| Formula | Symmetry | Functional | Magnitude of the Al quadrupole coupling constant [MHz] | Highest Al NQR frequency [MHz] |
|---|---|---|---|---|
| Sr2Au5Al | I4mm | r2SCAN | 5.50 | 1.65 |